When HfO$_2$ + 3.12 at.% Y + 3.12 at.% Nb (cation basis), orthorhombic Pbca, antipolar (zero pressure, one Hf$_{30}$YNbO$_{64}$ SQS) is calculated with HSE06 on r2SCAN+rVV10 geometries (remark: not checked against measurements), the offset of the highest occupied level from that of the polar Pca2_1 phase, aligned at the anions is -0.13 eV and the lowest unoccupied level relative to that of the polar Pca21 phase, aligned at the anions is -0.03 eV. When TiO$_2$:Hf (rutile, 1 Hf_Ti in 8 f.u.) (film with +2% biaxial strain in the (001) plane, P1 symmetry, ideal rutile frame with a ≤ b) is calculated with DFT-PBEsol (remark: not checked against measurements; functionals disagree on how polar it is; the cell is polar, so this may be a frozen ferroelectric's response; undoped rutile TiO2 comes out much too soft; includes local shifts around the defects), the formal-charge ionic polarization is 7.2 μC/cm2. When Pca2_1 ZrO$_2$:Si with 6.25% Si on the cation sublattice and 3.12% uncompensated O vacancies on the O sublattice (fully relaxed, one Zr$_{30}$Si$_2$O$_{62}$ special quasirandom structure (SQS), single-domain, x_1 along the long axis and x_3 along P, with P referenced to fluorite) is calculated with DFT (LDA) (remark: not checked against measurements), the piezoelectric charge constant d33 is -3.0 pm/V, the piezoelectric charge constant d31 is -0.8 pm/V, the piezoelectric charge constant d32 is -1.7 pm/V, the piezoelectric charge constant d15 is -0.2 pm/V, the piezoelectric charge constant d24 is 10.5 pm/V and the effective thin-film piezoelectric constant d33,f, clamped in plane, along c is -3.94 pm/V. We ran DFT-HSE06 on a vacancy of Al next to interstitial H in α-Al2O3 (space group R-3c) (charge -1, spin 1/2, about C1 symmetry, nucleus: O with 4 Al at 1.86 to 2.08 Å, 2.29 Å from the atom with the most spin) and found that its a$_{iso}$(¹⁷O) is -34.4 MHz, its electron–nuclear dipolar coupling constant T for ¹⁷O (A∥ = A$_{iso}$ + 2T) is -25.1 MHz, its ¹⁷O nuclear quadrupole coupling e²Qq/h is 3.48 MHz, its η$_{EFG}$ is 0.74, its spin-up minus spin-down electron count in the atom's Voronoi cell is 0.145 electrons and its local s-channel spin population (PAW-sphere projection) is 0.005 electrons. When CH$_2$CH(CH$_2$)O on the (111) surface of molybdenum is calculated with r2SCAN+rVV10//rev-vdW-DF2 (remark: the same calculation in rev-vdW-DF2 missed its lab check), the formation energy relative to CH$_4$(g), H$_2$O(g) and H$_2$(g) is 1.66 eV. We ran PBE0-D3(BJ)/SMD//B3LYP-D4 on the aqueous reaction of H$_3$PO$_4$ with [In(OH)$_3$-NH$_2$]⁻, a cluster representing InN in base, to break the In-N bond (3 extra explicit H2O, [etchant] = 1 M, incoming ligand coordinates to the metal first) (remark: this method missed its lab check; the metal has fewer neighbors than in many solids, so may react far more easily than its film; the metal may hold too few waters; ωB97M-V's barriers on metals are below measured ones) and found that its Gibbs free energy barrier at 25 °C (largest rise from the reactants or any preceding minimum) is 48.2 kJ mol⁻¹ and its log₁₀(k$_{TST}$/s⁻¹) per bond (25 °C, [etchant] = 1 M) is 4.4. When the complex formed by a C substitutional on Si and a Ga substitutional on Si (CSi–GaSi) in alpha-quartz O$_2$Si (charge -1, C1 symmetry, local vibrational mode: the 2nd highest of 5, in a phonon gap) is calculated with RPBE at r2SCAN's lattice (remark: its lab check passed, but had no case like this), the harmonic vibrational frequency is 930 cm-1. When SiFI3 adspecies on the Si termination of CoSi2(111) is calculated with rev-vdW-DF2, the adsorption-induced change in zero-point energy is 0.01 eV, the Bader net charge Q$_{ads}$ is 0.00 e, the adsorption-induced work function change at a coverage of one adsorbate per 1.12 nm² is 0.08 eV and the largest harmonic frequency of the adsorbed species is 857 cm-1.